Calculated properties

| compound | space group | system | functional | result |
|---|---|---|---|---|
| monoclinic Cl<sub>2</sub>FOP | P2<sub>1</sub>/c | pressure: 6 GPa | rVV10 | calculated band gap 4.9 eV |
| trigonal As<sub>2</sub>SSc<sub>3</sub> | P-3m1 | - | HSE12 | bulk modulus 97 GPa |
| Y2S | P63mc | on the lattice of Sc2S | DFT-PBEsol | resistivity at 300 K 51 μΩ cm |
| tetragonal AsBSi<sub>2</sub> | I-42d | - | HSEsol+SOC | calculated band gap 0.5 eV |